DFT results

| formula | symmetry | system | method | density of states within about 0.2 eV of the Fermi level [states/eV per atom] |
|---|---|---|---|---|
| Nb3W2Mo | P3m1 | +1.6% [11-20] uniaxial strain | LAK | 0.706 |
| HfZrV2Si4 | Pmm2 | - | LDA | 0.512 |